First-principles data

Crystal & Space group & Case & Method & Remark & Result \\
\hline
hexagonal VN & P6₃/mmc & +1% biaxial (0001) strain at constant perpendicular cell length & GFN1-xTB (tight binding) & - & E_strained − E_unstrained 3.242 meV atom⁻¹; avg. in-plane stress (+ = tension) 3.385 GPa \\
orthorhombic TaBiPb₂O₆ & Amm2 & biaxially strained by +0.5% in the (001) plane & MACE-MPA-0 (machine-learned potential) & - & E_strained − E_unstrained 0.296 meV atom⁻¹; avg. in-plane stress (+ = tension) 0.532 GPa \\
monoclinic Si₄Ge₃Sn & Cm & under uniaxial strain of +1.6% in the [010] direction & GFN1-xTB (tight binding) & - & E_strained − E_unstrained 1.853 meV atom⁻¹; uniaxial stress (tension positive) 1.514 GPa \\
orthorhombic RuSr₂O₂S₂ & Imm2 & biaxially strained by +2% in the (001) plane & r2SCAN & - & E_strained − E_unstrained 8.663 meV atom⁻¹; avg. in-plane stress (+ = tension) 3.715 GPa \\
monoclinic Y₂GeSiO₇ & Cm & uniaxially strained by +2% along [001], zero transverse strain & MACE-MPA-0+D3(BJ) (machine-learned potential) & - & E_strained − E_unstrained 2.965 meV atom⁻¹; uniaxial stress (tension positive) 3.422 GPa \\
trigonal ZrHfS₂Se₂ & P-3m1 & biaxially strained by +2% in the (0001) plane & PBE+D3(BJ) & - & E_strained − E_unstrained 8.081 meV atom⁻¹; avg. in-plane stress (+ = tension) 2.796 GPa \\
orthorhombic SiPBr & Ima2 & uniaxially strained by +3% along [001], zero transverse strain & LDA & doubtful: it relaxed to a cell whose proportions differ from the given one's by over 8% & E_strained − E_unstrained 1.750 meV atom⁻¹; uniaxial stress (tension positive) 0.705 GPa \\
NbWSi4 & Amm2 & +1.2% biaxial strain in the (010) plane & PBEsol & doubtful & E_strained − E_unstrained 3.926 meV atom⁻¹ \\
rhombohedral Al₃GaP₃As & R3m & under uniaxial strain of +3% in the [0001] direction & GFN1-xTB (tight binding) & - & E_strained − E_unstrained 6.868 meV atom⁻¹; uniaxial stress (tension positive) 3.352 GPa \\
rock-salt SrTe & Fm-3m & -1% uniaxial strain along [111] & CHGNet 0.3.0 (machine-learned potential) & - & E_strained − E_unstrained 0.138 meV atom⁻¹; uniaxial stress (tension positive) -0.126 GPa \\
monoclinic NiPt₂CoSi₄ & Pm & biaxially strained by -2% in the (010) plane & rev-vdW-DF2 & - & E_strained − E_unstrained 6.976 meV atom⁻¹; avg. in-plane stress (+ = tension) -4.430 GPa \\
monoclinic Ge₃Si₃N₈ & C2 & biaxially strained by +1.5% in the (010) plane & PBE & - & E_strained − E_unstrained 4.240 meV atom⁻¹; avg. in-plane stress (+ = tension) 4.587 GPa \\
tetragonal Sn₂PbBaO₆ & P4/mmm & shear strain of +3.6% between the [110] and [001] directions & PBEsol & - & E_strained − E_unstrained 4.684 meV atom⁻¹; τ 3.109 GPa \\
rhombohedral InCo₄Fe₂Sb & R-3m & shear strain of +4.5% between the [11-20] and [1-100] directions & MACE-MPA-0 (machine-learned potential) & - & E_strained − E_unstrained 6.916 meV atom⁻¹; τ 3.705 GPa \\
triclinic SnGeSi₂O₈ & P1 & uniaxially strained by +1.6% along [001], zero transverse strain & PET-OMat-S (machine-learned potential) & - & E_strained − E_unstrained 1.637 meV atom⁻¹; uniaxial stress (tension positive) 1.882 GPa \\
rhombohedral PbInCo₃S₂ & R-3m & -4.5% biaxial (0001) strain at constant perpendicular cell length & PET-OMat-S (machine-learned potential) & - & E_strained − E_unstrained 49.40 meV atom⁻¹; avg. in-plane stress (+ = tension) -12.47 GPa \\
TiVO4 & I41md & +0.75% biaxial strain in the (001) plane & MACE-MPA-0 (machine-learned potential) & - & E_strained − E_unstrained 0.613 meV atom⁻¹; avg. in-plane stress (+ = tension) 0.989 GPa \\
Pd2Au3Cu2Si3 & P2/m & -0.8% uniaxial strain along [010] & MACE-MPA-0 (machine-learned potential) & - & E_strained − E_unstrained 0.218 meV atom⁻¹; uniaxial stress (tension positive) -0.570 GPa \\
Cu2ZnSnSe4 & I-42m & -3% uniaxial strain along [001] & PBEsol & - & E_strained − E_unstrained 2.666 meV atom⁻¹; uniaxial stress (tension positive) -1.196 GPa \\
tetragonal SiO₂ & I-4 & +1.5% biaxial (110) strain at constant perpendicular cell length & non-SCC DFTB (tight binding) & doubtful & E_strained − E_unstrained 1.444 meV atom⁻¹; avg. in-plane stress (+ = tension) 1.038 GPa \\
trigonal Bi₆TeSe₅ & P3m1 & -1.5% biaxial (0001) strain at constant perpendicular cell length & GFN1-xTB (tight binding) & - & E_strained − E_unstrained 5.622 meV atom⁻¹; avg. in-plane stress (+ = tension) -2.284 GPa \\
PdCu4Al4Sn & Cm & +0.5% biaxial strain in the (001) plane & PET-OMat-S (machine-learned potential) & - & E_strained − E_unstrained 0.387 meV atom⁻¹; avg. in-plane stress (+ = tension) 0.806 GPa \\
periclase (MgO) & - & under uniaxial strain of +3% in the [111] direction & rigid-ion Morse (force field) & - & E_strained − E_unstrained 7.020 meV atom⁻¹; uniaxial stress (tension positive) 7.984 GPa \\
tetragonal Ti₂SrBaO₆ & P4/mmm & under uniaxial strain of +1% in the [001] direction & r2SCAN+D3(BJ) & - & E_strained − E_unstrained 1.059 meV atom⁻¹; uniaxial stress (tension positive) 2.729 GPa \\